First-principles data

| Crystal | Space group | System | Theory | Remark | Result | measured |
|---|---|---|---|---|---|---|
| Ni2O(SO4) | I41/amd | - | r2SCAN+U | - | E_f -1.38 eV atom⁻¹ | - |
| MAX-phase Cr2GaN | - | - | PBEsol | - | E_f -0.43 eV atom⁻¹ | - |
| hexagonal manganese monoarsenide (MnAs) | P63/mmc | - | r²SCAN | - | site magnetic moment (max.) 3.95 μ_B; μ0M 1.09 T; abs((N_↑ − N_↓)/(N_↑ + N_↓)) at EF 95 %; magnetic energy difference ΔE = E_other − EFM (lowest-energy other order) 45 meV per magnetic atom | MnAs (NiAs type, P63/mmc): ordered moment = 3.5 μB (powder, for Mn, 130 K, magnetic form factor extrapolated to zero scattering vector, neutron diffraction); MnAs (hexagonal, P63/mmc): saturation magnetisation = 0.842 T |
| monoclinic NdTm4OsTe4 | Cm | compare: mixture | PBEsol | 4f levels left out | volume calculated with the PBEsol functional 27.55 Å3/atom; energy of formation ΔEf (GGA-PBEsol) -1.043 eV atom⁻¹ | - |
| La3Pt2CuAu3 | P-62m | - | r²SCAN | - | shear modulus of elasticity 29 GPa; modulus of elasticity in tension 79.1 GPa | - |
| monoclinic BaZrWN4 | C2/c | - | r²SCAN | - | calculated bandgap energy 2.22 eV | - |
| Mg3O2S | C2/m | - | r2SCAN+rVV10 | - | E_f -2.51 eV atom⁻¹ | - |
| tetragonal Tm2Cr2O7 | I41/a | - | r2SCAN+U | 4f moments left out | total magnetic moment per atom 0.36 μB per atom | - |
| orthorhombic Cu4AlP2 | Pmm2 | - | r2SCAN+rVV10 | - | total magnetic moment per atom 0.00 μB per atom | - |
| tetragonal ordered ZnTe0.5S0.5 | P41212 | - | r2SCAN+rVV10 | - | mean atomic volume 24.5 Å3/atom | - |
| monoclinic FeCrTi2Si2O10 | C2 | - | r2SCAN+U | - | shear modulus of elasticity 89 GPa; modulus of elasticity in tension 229 GPa | - |
| monoclinic NbCrPt5 | Pm | - | r²SCAN | - | calculated density 17.39 g cm⁻³; ΔE vs. competing phases 60 meV/atom; energy of cohesion 6.00 eV atom⁻¹; total density of states (TDOS) at EF 0.71 per eV per atom | - |
| BaLaCu2O4 | Cmmm | - | HSE06 | - | calculated bandgap energy 2.99 eV | - |
| YV6W | P21/m | - | r²SCAN | - | total magnetic moment per atom 0.00 μB per atom | - |
| orthorhombic TiRu2P3 | Pmn21 | - | r2SCAN+rVV10 | - | calculated density 6.71 g cm⁻³; ΔE vs. competing phases 74 meV/atom; energy of cohesion 5.66 eV atom⁻¹; total density of states (TDOS) at EF 0.50 per eV per atom | - |
| As2Te3 | R3c | - | HSE06 | - | calculated Eg (direct) 1.72 eV | As2Te3 (C2/m): band gap = 1.0 eV (298 K) |